Calculated properties

| crystal | space group | system | theory | remark | result |
|---|---|---|---|---|---|
| K2PdO2 | Immm | (013)-oriented surface | r²SCAN+rVV10 | - | surface energy γ 0.80 J/m² |
| HoThAl4 | Immm | - | DFT (r2SCAN) | - | formation energy per atom -0.48 eV per atom |
| NaF | P63/mmc | (10-11)-oriented surface | DFT (r2SCAN) | - | surface energy γ 0.61 J/m² |
| Nd3Ag4Si4 | Immm | - | DFT (r2SCAN) | - | mass per unit volume 7.21 g/cm^3; signed distance to the hull of all other phases (positive above) 18 meV/atom; DOS at E_F 0.23 per eV per atom |
| GdAlSi | I41md | - | DFT (r2SCAN) | - | mass per unit volume 5.70 g/cm^3; signed distance to the hull of all other phases (positive above) -43 meV/atom; cohesive energy 4.76 eV per atom; DOS at E_F 0.08 per eV per atom |
| RhIr2Te4Se2 | C2/m | - | DFT (PBEsol) | - | V/N 22.0 Å³/atom |
| 1.5 µm of Ga3InP4, doped to 1e15 cm⁻³ | - | - | DFT (PBEsol) | - | mixing energy relative to the binary end members 21.0 meV/atom |
| crystal of MoS2 grown at anion share 1 and a temperature of 675 °C, with tantalum doping of 10^15.7 per cm³ | - | - | VASP (PBEsol with hybrid band edges) | - | log10 of the hole concentration in cm⁻³ 15.46; log₁₀ solid solubility (cm⁻³) 20.03; μ − μ_sat -1.26 eV |
| zinc-doped GaAs with a dopant concentration of 10^19.18 cm⁻³, annealed at 450 °C after growth at 550 °C, an anion share of 0.5 and a hydrogen partial pressure of 10^−1 bar | - | - | VASP (PBEsol) | an upper limit | log₁₀ of the concentration of compensating charges in cm⁻³ 12 |
| Cs3CdH5 | I4/mcm | - | r²SCAN+rVV10 | - | mass per unit volume 4.01 g/cm^3; signed distance to the hull of all other phases (positive above) -7 meV/atom; cohesive energy 2.00 eV per atom |
| Ca2MgZn2 | P4/mbm | - | DFT (r2SCAN) | - | total magnetic moment per atom 0.00 μB per atom |
| ThRh2Ge2 | I4/mmm | - | DFT (r2SCAN) | - | mass per unit volume 10.68 g/cm^3; signed distance to the hull of all other phases (positive above) 22 meV/atom; cohesive energy 5.82 eV per atom; DOS at E_F 0.66 per eV per atom |